Computed values

Task: estimate the HSE result for the Si₂N dangling-bond center near the Si(001)–Si3N4 interface after H addition (0.1 Å from interface 2 on the amorphous Si3N4 side) (remark: one site in one model).
Answer: total spin magnetization in charge state 0 0.00 μB

Task: estimate the HSE result for near-interfacial V_O defect containing 2 added H atoms, a-HfO2 on a-SiO2 (2.0 Å from interface 1 on the amorphous HfO2 side) (remark: one site in one model; the passivant doesn't stay bonded at the defect; the defect moves or rebonds away from this site).
Answer: total spin magnetization in charge state +4 0.00 μB

Task: estimate the HSE result for substitutional N on an O site with added H near the amorphous Al2O3/amorphous InGaZnO4 interface (2.7 Å from interface 1 on the amorphous Al2O3 side) (remark: one site in one model; the passivant doesn't stay bonded at the defect; its depth differs with its charge).
Answer: total spin magnetization in charge state +4 0.00 μB

Task: estimate the HSE result for interstitial C near the interface of Al2O3 on 4H-SiC(0001) (4.4 Å into the amorphous Al2O3 from interface 2, the C face, (000-1), of 4H-SiC against Al2O3, bonded to 1 Al + 2 O at charge +2, bonded to 3 Al + 1 O at charge -2) (remark: one site in one model).
Answer: total spin magnetization in charge state +1 1 μB, closest-neighbor bond length of the C atom, to O, charge state +1 1.355 Å, IAO partial charge on C (charge state +1) -0.04 e and largest Hirshfeld atomic magnetic moment, on C, in charge state +1 0.57 μB

Task: estimate the HSE result for gallium vacancy in the vicinity of the interface between a pseudomorphic Al0.25Ga0.75N layer and GaN(0001) (depth 4.2 Å in GaN, interface 2 = N-polar (000-1) GaN meeting Al0.25Ga0.75N, 4 N nearest neighbours) (remark: one site in one model).
Answer: total spin magnetization in charge state 0 3 μB, shortest N-N distance across the vacancy in charge state 0 3.43 Å and largest Hirshfeld atomic magnetic moment, on N, in charge state 0 0.70 μB

Q: What does HSE give for an N dangling bond (backed by two Si) with O in place of the N near the interface of Si2N2O on Si(001) (4.6 Å into the amorphous Si2N2O from interface 1) (remark: one site in one model)?
A: The total spin magnetization in charge state 0 is 0.00 μB, the closest-neighbor bond length of the O atom, to Si, charge state 0 is 1.654 Å and the IAO partial charge on O (charge state 0) is -0.89 e.

Q: What does HSE give for O_i point defect near the interface of a-HfO2 on a-InGa3Zn2O8 (interface 1, 1.1 Å into a-InGa3Zn2O8, charge +2: bonded to 1 Hf + 1 O, charge -2: bonded to 1 Ga + 1 Hf + 1 In) (remark: one site in one model)?
A: The total spin magnetization in charge state +2 is 2 μB, the shortest bond distance from the O atom, to a neighboring O, charge state +2 is 1.190 Å, the IAO partial charge on O (charge state +2) is 0.08 e and the largest Hirshfeld atomic magnetic moment, on O, in charge state +2 is 0.95 μB.

Task: estimate the HSE result for a Si dangling bond (backed by two O and one Si) with Sb in place of the Si near the interface of SiO2 on Si0.75Ge0.25(110) strained to Si (1.4 Å from interface 1 on the amorphous SiO2 side) (remark: one site in one model).
Answer: total spin magnetization in charge state 0 0.00 μB, closest-neighbor bond length of the Sb atom, to O, charge state 0 1.936 Å and IAO partial charge on Sb (charge state 0) 1.17 e